Calculated properties

We ran vdW-DF3-opt2 on rock-salt TiN (#225) and found that its net moment is 0.00 μB/atom.